| compound | symmetry | system | method | surface energy γ [J/m^2] |
|---|---|---|---|---|
| Nb14Ba13O42 | No. 2 | (01-1) surface | r2SCAN | 1.27 |
| pyrochlore lutetium stannate | - | (111) surface | r2SCAN | 1.30 |
| chalcopyrite ZnGeSb2 | No. 122 | (100) surface | r2SCAN+rVV10 | 0.71 |
| GaTi3N2 | P63/mmc | (20-21) surface | r2SCAN | 1.82 |
| yttrium iodide (YI3) | No. 148 | (10-17) surface | r2SCAN+rVV10 | 0.20 |
| InCd2AgSe4 | No. 121 | (101) surface | r2SCAN+rVV10 | 0.51 |
| SnMn | No. 129 | (001) surface | r2SCAN | 0.68 |
| TiO(SO4)·H2O | No. 19 | (102) surface | r2SCAN+rVV10 | 0.60 |